Compound, Symmetry, Case, Theory, Remark, Result
rhombohedral Ba2Al3Ag, R-3m, -, GGA-PBEsol, -, "lowest q = 0 optical phonon frequency ν_opt (minus sign if imaginary) 70.27 cm-1; ρ_ab (phonon-limited, 300 K) 43.37 μΩ cm; phonon-limited electrical resistivity ρ_c at 300 K 36.60 μΩ cm; λ_e-ph 0.590; electronic mean free path at T = 300 K 4.904 nm"
Sc2Pt4Cu2B, I4/mmm, -, GGA-PBEsol, -, lowest q = 0 optical phonon frequency ν_opt (minus sign if imaginary) 63.16 cm-1
hcp Al, P63/mmc, uniaxial [0001] strain of -1.6%, EAM (force field), -, lowest q = 0 optical phonon frequency ν_opt (minus sign if imaginary) 137.0 cm-1
monoclinic Be4Si3CN8, C2, uniaxial [001] strain of -3.6%, r²SCAN, -, lowest q = 0 optical phonon frequency ν_opt (minus sign if imaginary) 199.8 cm-1; ε_∞ (isotropic average) 4.290; long-wavelength index of refraction (isotropic average) 2.071
monoclinic ZrPt2S2Se4, C2/m, at the lattice parameters of ZrSn2S2Se4, r2SCAN+rVV10, -, lowest q = 0 optical phonon frequency ν_opt (minus sign if imaginary) -40.03 cm-1
rhombohedral Al4C3, R-3m, -, DFT-LDA, -, lowest q = 0 optical phonon frequency ν_opt (minus sign if imaginary) 173.6 cm-1
trigonal SnGeSi4, P3m1, uniaxial [0001] strain of -0.8%, PET-MAD-S 1.6 (machine-learned potential), -, lowest q = 0 optical phonon frequency ν_opt (minus sign if imaginary) 38.30 cm-1
Ta2NiIrPt2Zn2, C222, "+1.6% biaxial strain in the (001) plane, other dimensions held", GGA-PBEsol, -, lowest q = 0 optical phonon frequency ν_opt (minus sign if imaginary) 62.55 cm-1
triclinic Mg2AsP7, P1, "biaxial ε_∥ = +1%, (001) plane", PET-MAD-S 1.6 (machine-learned potential), -, lowest q = 0 optical phonon frequency ν_opt (minus sign if imaginary) 101.9 cm-1
rhombohedral CaZn3SeTe3, R3m, "biaxial ε_∥ = +1.6%, (0001) plane", GGA-PBEsol, -, lowest q = 0 optical phonon frequency ν_opt (minus sign if imaginary) 20.25 cm-1
rock-salt ZrN, Fm-3m, sheared by +4.5% between the [001] and [110] axes, HISS, -, lowest q = 0 optical phonon frequency ν_opt (minus sign if imaginary) 518.0 cm-1
orthorhombic HfZrPd2, Pmmm, -, HISS, -, lowest q = 0 optical phonon frequency ν_opt (minus sign if imaginary) 78.13 cm-1
monoclinic Cu2HgSiSTe2Se, Cm, -, r²SCAN, -, lowest q = 0 optical phonon frequency ν_opt (minus sign if imaginary) 22.38 cm-1
cubic Co2Si, Fm-3m, "biaxial ε_∥ = -2%, (001) plane", GGA-PBEsol, -, lowest q = 0 optical phonon frequency ν_opt (minus sign if imaginary) 235.7 cm-1
tetragonal Mg2NbAg3, P4/mmm, -, GGA-PBEsol, -, "lowest q = 0 optical phonon frequency ν_opt (minus sign if imaginary) 69.76 cm-1; ρ_ab (phonon-limited, 300 K) 9.055 μΩ cm; phonon-limited electrical resistivity ρ_c at 300 K 23.91 μΩ cm; electronic mean free path at T = 300 K 11.53 nm"
monoclinic CsRbLi2Sn2S4, Cm, -, r²SCAN, -, lowest q = 0 optical phonon frequency ν_opt (minus sign if imaginary) 25.79 cm-1; ε_∞ (isotropic average) 4.596; long-wavelength index of refraction (isotropic average) 2.144
monoclinic NaRbBi2O4, C2, -, GGA-PBEsol, -, lowest q = 0 optical phonon frequency ν_opt (minus sign if imaginary) 59.15 cm-1; ε_∞ (isotropic average) 4.132; long-wavelength index of refraction (isotropic average) 2.033
tetragonal LiZn2ScSe4, I-42m, -, vdW-DF2, -, lowest q = 0 optical phonon frequency ν_opt (minus sign if imaginary) 67.74 cm-1
tetragonal RbCaH2F, P4/mmm, uniaxial [100] strain of +0.8%, GGA-PBEsol, -, lowest q = 0 optical phonon frequency ν_opt (minus sign if imaginary) 61.99 cm-1; ε_∞ (isotropic average) 2.889; long-wavelength index of refraction (isotropic average) 1.700
C5P4, R3c, -, rVV10, -, lowest q = 0 optical phonon frequency ν_opt (minus sign if imaginary) 33.70 cm-1
cubic BaFeO3, Pm-3m, -, r²SCAN, doubtful, lowest q = 0 optical phonon frequency ν_opt (minus sign if imaginary) 50.96 cm-1
ScSnSbTe4, R3m, +1% uniaxial strain along [0001], rVV10, -, lowest q = 0 optical phonon frequency ν_opt (minus sign if imaginary) 30.42 cm-1
rhombohedral WSSe, R3m, "biaxial ε_∥ = +1%, (0001) plane", r2SCAN+D3(BJ), -, lowest q = 0 optical phonon frequency ν_opt (minus sign if imaginary) 204.0 cm-1
trigonal InGaAl4P6, P3m1, "biaxial ε_∥ = -3%, (0001) plane", r²SCAN, -, lowest q = 0 optical phonon frequency ν_opt (minus sign if imaginary) 46.51 cm-1; ε_∞ (isotropic average) 7.950; long-wavelength index of refraction (isotropic average) 2.820; birefringence n_∥ − n_⊥ relative to the optic axis 0.075